Computed values

[HSE06] wurtzite AlN, Al-site Sn (Sn_Al), charge 0, spin 1/2, about Cs symmetry, nucleus: N with 4 Al at 1.89 to 1.90 Å, 3.49 Å from the atom with the most spin (remark: this charge is never the stable one): principal ¹⁴N hyperfine value (smallest in size) = 6.53 MHz, principal ¹⁴N hyperfine value (middle in size) = 6.58 MHz, principal ¹⁴N hyperfine value (largest in size) = 8.10 MHz, core-polarization part of the isotropic ¹⁴N hyperfine coupling = -0.25 MHz
[HSE06] wurtzite GaN (P63mc), In on Ga's site next to Li on Ga's site, charge -1, spin 1/2, about Cs symmetry, nucleus: N with 2 Ga at 1.88 Å, 1 Li at 1.95 Å and 1 In at 2.08 Å, 3.24 Å from the atom with the most spin: principal ¹⁴N hyperfine value (smallest in size) = 2.53 MHz, principal ¹⁴N hyperfine value (middle in size) = 2.54 MHz, principal ¹⁴N hyperfine value (largest in size) = 9.75 MHz, core-polarization part of the isotropic ¹⁴N hyperfine coupling = -2.30 MHz
[HSE06] β-Si3N4, interstitial Rh (Rh_i), charge 0, spin 1/2, about C1 symmetry, nucleus: N with 3 Si at 1.75 Å, 2.58 Å from the atom with the most spin: principal ¹⁴N hyperfine value (smallest in size) = 5.78 MHz, principal ¹⁴N hyperfine value (middle in size) = 5.82 MHz, principal ¹⁴N hyperfine value (largest in size) = 10.3 MHz, core-polarization part of the isotropic ¹⁴N hyperfine coupling = -1.12 MHz